orthorhombic Si2N2O (Cmc21, #36), complex formed by N on the O site and O on the N site (N_O–O_N), q = 0, point group C1 | r2SCAN | mean separation of the defect's nitrogen atom from 2 neighbouring silicon atoms 1.610 Å | mean separation of the defect's oxygen atom from 2 neighbouring silicon atoms 1.735 Å | total magnetic moment (spin contribution) 0 μ_B
alpha-quartz SiO2 (P3221, #154), complex formed by O-site N and interstitial Na (N_O–Na_i), q = +1, point group C1 | r2SCAN | mean separation of the defect's nitrogen atom from 2 neighbouring silicon atoms 1.723 Å | total magnetic moment (spin contribution) 1 μ_B
Si-I, complex formed by a substitutional Sb impurity and interstitial N (Sb_Si–N_i), charge state 0, Cs symmetry | RPBE at r²SCAN's lattice | mean bond length d_N–Si from the defect N to its 2 nearest Si atoms (64-atom host supercell, 1×1×1 k-mesh) 1.734 Å
4H-SiC (P63mc, #186), complex formed by C-site Cl and interstitial N (Cl_C–N_i), 4H structure, net charge 0, Cs-symmetric geometry | PBEsol at r²SCAN's lattice | mean separation of the defect's nitrogen atom from 2 neighbouring silicon atoms 1.705 Å